| Compound | Symmetry | Case | Method | Remark | Result |
|---|---|---|---|---|---|
| the gas-phase dissociative ionization e⁻ + nPrNH2 → nPr + NH2⁺ + 2 e⁻ | - | parent molecule: propylamine | B2GP-PLYP-D3(BJ)//ωB97X-D3(BJ) | this method's mean absolute error is over its lab check's limit | E$_{th}$ (thermochemical, 0 K) 14.58 eV |
| one Na atom on free-standing monolayer 1H-WS2 with O in place of one S of the upper face | - | - | HSE06+rVV10 on r²SCAN+rVV10 geometries | the same calculation in r2SCAN+rVV10 missed its lab check | E$_b$ at the lowest-energy site, relative to the free atom (positive = bound) 1.33 eV; energy at the top of the pass-through barrier, relative to the atom far from the sheet 6.99 eV; energy at the most stable site relative to an adatom on the pristine sheet -0.37 eV; energy relative to an adatom on the pristine sheet at the transition state for passing through 7.95 eV |
| amorphous 2:2:1 indium-gallium-zinc oxide | - | Ga atom (bonded to 5 O at 1.87 to 2.12 Å), melt-quench model no. 6, without defects | r²SCAN with semicore states | such values missed their lab check; a learned potential made the glass | C_Q(⁷¹Ga) 17.8 MHz |
| amorphous HfO$_2$ surface bearing 6.7 OH groups per nm² | - | reaction C3H7Cl2Si* + H* → C3H8 + Cl2Si* at a full inhibitor layer of trichloro(propyl)silane (bound by Si(nPr)Cl3 + H* → SiC3H7Cl2* + HCl; 2.5 per nm²), simulation cell cross-section 1.19 nm² | r²SCAN+rVV10 | this method missed its lab check on layers' densities and losses; a lower path may exist; one patch of a glass that a learned potential made | energy barrier 2.43 eV |
| ZnInGaO$_4$ | R3m | gallium-site erbium, charge-neutral defect, ordered configuration, averaged over crystal directions | HSE06 (partly with r²SCAN force constants) + T-matrix and Boltzmann transport | the same calculation in r2SCAN missed its lab check; the real, disordered material conducts heat much less well | lattice thermal conductivity at 300 K for a defect concentration of 1 × 10¹⁷ cm⁻³ 25.4 W/(m·K); 300 K lattice thermal conductivity at a defect density of 1E18 cm-3 25.3 W/(m·K); κ$_{ph}$ (T = 300 K, n$_{def}$ = 1 × 10¹⁹ cm⁻³) 24.6 W/(m·K); 300 K lattice thermal conductivity at a defect density of 1E20 cm-3 20.7 W/(m·K); lattice thermal conductivity (LTC) with 1 × 10^21 defects/cm^3 at T = 300 K 12.6 W/(m·K) |
| MoSi2-type Hf$_2$Cu | I4/mmm | - | RPBE + Boltzmann transport with electron-phonon scattering | the same calculation in r2SCAN missed its lab check on Hall coefficients for a constant mean free path | ordinary Hall coefficient R$_0$ at 295 K in a weak field parallel to a (negative for electron-like carriers) 7.47 ×10⁻¹⁰ m³/C; normal Hall coefficient at 295 K in a weak magnetic field parallel to c (negative for n-type conduction) 1.50 ×10⁻¹⁰ m³/C; low-field ordinary Hall constant at 295 K, averaged over field directions (positive if hole-like) 5.48 ×10⁻¹⁰ m³/C; lattice-scattering-limited Hall mobility at 295 K based on averages over directions 19 cm2/V·s |
| the gas-phase reaction Hhfac → hfac + H | - | Hhfac: hexafluoroacetylacetone (enol), hfac: hexafluoroacetylacetonate | rev-vdW-DF2//PBE0-D3(BJ) | not checked against measurements | Δ$_r$H(298 K) 423.6 kJ mol⁻¹ |
| antiparallel bilayer of H-WTe2 on H-MoTe2 in AbA BaB stacking | - | stacking listed bottom to top, anions in uppercase, layers strained to a common in-plane lattice constant | r²SCAN+rVV10 | not checked against measurements | interlayer distance between facing atomic planes 3.533 Å; potential step (top vacuum minus bottom vacuum) 36.6 mV; interlayer shear frequency ω$_S$ in the rigid-layer model 15.6 cm^-1; interlayer breathing mode of rigid layers 23.6 cm^-1; bottom-to-top interlayer electron transfer Δn -1.04 ×10¹² cm⁻² |
| wurtzite AlN with 8.33% Mg and 8.33% Zr on the cation sublattice | - | single-domain (0001) epitaxial film, +2% biaxial strain, alloy modeled by one Al$_{40}$Mg$_4$Zr$_4$N$_{48}$ SQS | DFT (r2SCAN) | not checked against measurements | e33 piezoelectric coefficient 2.37 C m⁻²; e31 piezoelectric coefficient -0.53 C m⁻²; e15 piezoelectric coefficient -0.17 C m⁻²; clamped-film piezoelectric coefficient e$_{31}$,f -1.59 C m⁻² |
| a-Si$_3$N$_4$ slab terminated by NH$_2$ (4.3 nm⁻²) and NH (4.3 nm⁻²) | - | reaction [C8H17O3P]H* + MoCl5 → [C8H17O3P]MoCl4* + HCl at a full inhibitor layer of octylphosphonic acid (bound by OctPO3H2 + NH2* → PC8H18O3* + NH3; 4.3 per nm²), less one molecule per cell,, 1.16 nm² supercell, gas pressure 10 Pa | transition-state theory on rev-vdW-DF2//r²SCAN+rVV10 | not checked against measurements; a chelated product may be lower; an unconfirmed saddle; its edge-sharing tetrahedra may be unusually reactive; one patch of a glass that a learned potential made; the reference layer relaxed to a lower form; the separated products may be too high; the slab has a lower form; with estimated vibrations | log10(net TOF / s⁻¹) at 250 °C, without competing reactions -6.8; log10(net TOF / s⁻¹) at 400 °C, without competing reactions -5.5; log10(net TOF / s⁻¹) at 550 °C, without competing reactions -4.6 |
| α-cristobalite SiO$_2$(101) surface with 4.9 single silanol groups/nm² | - | reaction O-H* + Si2H6 → O-SiH2(SiH3)* + H2 (first ligand exchange), slab area 1.63 nm² per cell | r²SCAN+rVV10 | - | H-H distance at the transition state (a bond that the reaction forms) 1.20 Å; TS bond length of the new Si-O bond 1.88 Å; saddle-point distance R(O···H) of the bond broken in the reaction 1.10 Å; saddle-point distance R(Si···H) of the bond broken in the reaction 1.72 Å; lower bound for the imaginary frequency ν‡ at the saddle point 1019 cm^-1 |
| zincblende GaAs | - | vacancy–vacancy defect pair (V$_{\mathrm{As}}$–V$_{\mathrm{Ga}}$), charge -1, spin 1/2, about Cs symmetry, nucleus: Ga with 4 As at 2.46 Å, 4.03 Å from the atom with the most spin, mean of 2 alike | hybrid DFT (HSE06) | this charge is never the stable one; the isotropic part lacks core polarization | smallest-magnitude principal value of the ⁶⁹Ga hyperfine tensor 73.2 MHz; ⁶⁹Ga A-tensor eigenvalue of intermediate magnitude 74.7 MHz; ⁶⁹Ga A-tensor eigenvalue of largest magnitude 87.7 MHz |
| B–O bond cleavage in B(OH)$_2$-OB(OH)$_2$ (a cluster model of B$_2$O$_3$) by HF$_2$⁻ in aqueous solution | - | 3 added explicit waters, c(etchant) = 1 mol/L, along the associative path | DLPNO-CCSD(T)/CBS//B3LYP-D4 plus ωB97M-V/SMD solvation | this method missed its lab check | ΔG‡(25 °C, largest rise from reactants or any earlier minimum) 57.5 kJ mol⁻¹; log10 of the Eyring rate constant per bond (s⁻¹) at 25 °C and 1 M etchant 2.7 |
| an isolated pair of neutral Ba and La atoms | - | lowest electronic state found, relative to the separate atoms | scalar-relativistic MP2 | not checked against measurements; less sure, as one determinant describes the pair poorly | pair potential V(r) at r = 0.8 Å 808.3 eV |
| gas-phase dissociation Zn(allyl)Me → ZnMe + allyl | - | - | r²SCAN-D4//ωB97X-D3(BJ) | not checked against measurements | bond cleavage energy at 0 K 2.20 eV |
| bilayer of a-Al$_2$O$_3$ on top of a-In$_3$GaZn$_2$O$_8$ | - | O atom (bonded to 1 H at 0.98 Å, 1 Zn at 1.99 Å and 1 In at 2.15 Å; bonded to the added H; 1.5 Å into the amorphous In3GaZn2O8 from the interface) at an O vacancy with added 2 H (charge +4; 2.0 Å into the amorphous In3GaZn2O8 from the interface) in a stack | PBEsol ΔSCF on HSE06 geometries | atoms' shifts narrowly missed their lab check; one small model of the interface; includes a wider rearrangement of the stack; the passivant doesn't stay bonded at the defect; a final state kept from drawing electrons into an empty level | change in the same atom's O 1s binding energy on introducing the defect 2.35 eV; initial-state contribution to the O 1s core-level shift relative to the same atom without the defect 1.58 eV; O 1s chemical shift due to final-state effects, relative to the same atom in the defect-free system 0.77 eV |
| gas-phase dissociation HfF4(PMe3) → HfF4 + PMe3 | - | - | r²SCAN-D4//ωB97X-D3(BJ) | not checked against measurements | bond cleavage energy at 0 K 0.93 eV |
| free-standing rutile (P42/mnm) SnO$_2$(100) slab with 8 cation layers | - | bare surfaces | one-shot HSE06 on r²SCAN+rVV10 orbitals and geometries | not checked against measurements; the k-mesh can miss a band edge | VBM depth below the mean vacuum level of the two faces 9.23 eV |
| gaseous Ir(NMe2) | - | name: (dimethylamido)iridium | ωB97M-V//ωB97X-D3(BJ) | - | multiplicity of the electronic ground state 3 |
| polar orthorhombic (Pca21) HfO2 with Al on 6.25% of the cation sites and compensating vacancies on 1.56% of the O sites | - | (001) film at 0% biaxial strain, one quasi-random Hf30Al2O63 cell, uniform polarization reversal with oxygen crossing the cation planes, through Pbcm | DFT (LDA) | the same calculation in r2SCAN+rVV10 missed its lab check; real films switch at far lower fields | forward-switching intrinsic E$_c$, from the steepest gradient of the energy–polarization path 20.5 MV/cm; E$_c$,int from the path's maximum slope, backward direction 16.8 MV/cm |
| 2H-WSe$_2$ | P6$_3$/mmc | tungsten-site bismuth, chemical potentials referenced to the elemental phases | rev-vdW-DF2 with HSE06 band edges | a lower state may be missing; not checked against measurements | formation energy with the Fermi level at midgap 4.50 eV; stable charge state q at midgap E$_F$ -1 e |
| Al_5 on Si(111) terminated with 1 ML CH$_3$, counted as one CH$_3$ per top Si atom | - | not reacted with the substrate | r²SCAN+rVV10 | this method missed its lab check; may include a change of the surface itself | energy of the heaped or upright form less the flat-lying form 0.03 eV |
| H-free a-SiO_xC_y with 9 at.% C (cell composition Si$_{42}$C$_{10}$O$_{64}$) | - | one He atom, single-cell bottleneck in a ring containing 6 silicon, 1 carbon and 5 oxygen atoms, center-to-nearest-atom distance 1.78 Å in the pristine glass, closest approach 2.16 Å between He and O | r²SCAN on r²SCAN+rVV10 geometries | not checked against measurements; the glass is a bond-switching model | activation energy of permeability (peak of the lowest-barrier path across the glass, gas-phase reference) 0.73 eV; energy barrier for diffusion along the easiest path through the glass (highest point minus lowest-energy site) 0.73 eV |
| polar o-HfO$_2$ co-doped with cation-site Sc (3.12%) and anion-site F (1.56%) | - | mechanically free, single Hf$_{31}$ScO$_{63}$F SQS, monodomain, long axis as 1, polarization as 3, sign of P taken from the fluorite reference | r²SCAN+rVV10 | not checked against measurements | elastic stiffness coefficient c44 (Voigt notation) 97 GPa; elastic stiffness coefficient c55 (Voigt notation) 98 GPa; elastic stiffness coefficient c66 (Voigt notation) 139 GPa |